* Mg₃Y₃CuGe₂ in P-62m, neutral interstitial H, 27 atoms per supercell: DFT-HSE06 density of states within about 0.4 eV of the Fermi level 0.311 states/eV per atom
* Sr₂Cu₃O₅ in Cmmm, Br atom occupying an O lattice site (site 1 of 3), doped with 20% bromine: DFT-r2SCAN density of states within about 0.4 eV of the Fermi level 0.162 states/eV per atom
* TiTa₃V₈ in P3m1, neutral missing vanadium atom (site 2 of 4), 36 atoms per supercell: GAM density of states within about 0.4 eV of the Fermi level 1.333 states/eV per atom
* TaWMo₂C₄ in P3m1, neutral missing Ta atom, 32 atoms per supercell: BLYP density of states within about 0.4 eV of the Fermi level 0.249 states/eV per atom
* alpha-elemental tin, substitutional Na, 1 in every 32 substituted: DFT-HSE06 density of states within about 0.4 eV of the Fermi level 0.194 states/eV per atom
* PdNb₂S₆ in C2/m, Br atom occupying a S lattice site (site 2 of 3), 1 in every 18 substituted: r2SCAN+D3(BJ) density of states within about 0.4 eV of the Fermi level 0.169 states/eV per atom
* SrPtAlGaSi in C2: rSCAN density of states within about 0.4 eV of the Fermi level 0.351 states/eV per atom
* La₆SnBi in P4/mmm, Mg atom occupying a Sn lattice site, 1 in every 4 substituted: DFT-r2SCAN density of states within about 0.4 eV of the Fermi level 1.196 states/eV per atom
* Ti3AlC in Cmcm, neutral Ti vacancy (15-fold site), 30-atom cell: DFT-PBEsol density of states within about 0.4 eV of the Fermi level 0.766 states/eV per atom
* Au₅Ag₆Ga in C2/m, neutral missing Au atom (next to 6 Ag and 6 Au), 36 atoms per supercell: r2SCAN+D3(BJ) density of states within about 0.4 eV of the Fermi level 0.278 states/eV per atom
* ZrTi2MoN2 in P2/m, B substituting for N (next to 4 Ti and 2 Zr), 1 in 8: HSEsol density of states within about 0.4 eV of the Fermi level 0.395 states/eV per atom
* CoCu in P3m1: DFT-PBEsol density of states within about 0.4 eV of the Fermi level 0.806 states/eV per atom, spin polarisation near the Fermi level -52.23 %, largest spin moment on one atom 1.650 μB
* Nb₆IrNi in Pm-3, Au atom occupying an Ir lattice site, 1 in every 4 substituted: DFT-PBEsol density of states within about 0.4 eV of the Fermi level 0.973 states/eV per atom
* Mg₃Ru in I4/mmm: DFT-PBEsol density of states within about 0.4 eV of the Fermi level 0.562 states/eV per atom
* Ca₂ZrPd₉ in P4/mmm, neutral missing Pd atom (site 3 of 4), 24 atoms per supercell: HSE12s density of states within about 0.4 eV of the Fermi level 0.261 states/eV per atom
* LaAuIn₅ in P4/mmm, neutral La-on-Au antisite defect, 28 atoms per supercell: DFT-HSE06 density of states within about 0.4 eV of the Fermi level 0.429 states/eV per atom